Simulation summary

Fe6Co5Ni (P-3m1) was studied in r2SCAN meta-GGA, where its atomic volume equals 11.4 Å³/atom. Within DFT (PBEsol), the (11-20) surface of Rb4SSe (R-3m) (11.0 Å film) is found to have a calculated Eg of 1.67 eV. Within r2SCAN meta-GGA, Nb substituting for Hf (site 2 of 4) in Hf7C3 (R-3m) (1 in 28) is found to have a substitution energy E_sub of 0.46 eV. Within r2SCAN+D3(BJ), an arsenic dopant on a selenium site (As_Se) (site 1 of 5) in Hf4TaSe10 (P-3m1, No. 164) (1/40 substitution) is found to have a unit-cell edge length a of 3.695 angstrom, a lattice parameter c of 30.99 angstrom, a mean dopant–neighbour distance over the 3 closest atoms of 2.643 angstrom and a ΔV_atom/V_atom of -0.524 %.